First-principles data

| compound | space group | system | method | result |
|---|---|---|---|---|
| Cs2CrF4 | P4/mmm | - | r2SCAN+U | maximum local magnetic moment 2.90 Bohr magnetons; volume magnetization μ0M 0.00 T; energy gain of the FM state over the most stable alternative spin configuration -53 meV per magnetic atom |
| Pb3(PF6)F5 | P1 | - | LDA | E_f -2.68 eV per atom |
| ordered K0.5Na0.5AgCO3 | Cm | gap: HSE06, wavelength: 589, thickness: 500 | r2SCAN | theoretical Kane parameter Ep for the transition across the lowest direct bandgap 0.55 eV |
| Lu3Ni2CuAl3 | P-62m | - | r2SCAN | shear modulus G 47 GPa; elastic modulus 122 GPa |
| ordered Ag2Se0.5S0.5 | Amm2 | - | r2SCAN | E_f -0.11 eV per atom |
| TlCa2LuO5 | C2/m | - | r2SCAN | net magnetization 0.00 Bohr magnetons per atom |
| KCuCoS2 | I-4m2 | - | r2SCAN, by a search for non-collinear orders | M_tot (noncollinear) 0.00 μB per formula unit |
| HfTaN3 | Pnma | - | r2SCAN | E_f -1.47 eV per atom |
| CuFe2O6 | P312 | - | r2SCAN | mass per unit volume 5.45 g cm⁻³; formation energy with respect to competing phases 143 meV per atom; cohesive energy Ec 4.34 eV per atom |
| ThFeCo2Ni2 | Cmmm | - | r2SCAN | mass per unit volume 10.16 g cm⁻³; formation energy with respect to competing phases 88 meV per atom; cohesive energy Ec 5.08 eV per atom; electronic DOS g(EF) 0.69 per eV per atom |
| Ba3EuTe4 | Pm-3m | - | PBE | mean atomic volume 42.2 Å³/atom |
| USbS | P4/nmm | - | PBEsol | f → unoccupied band transition energy within Hubbard-I 1.2 eV |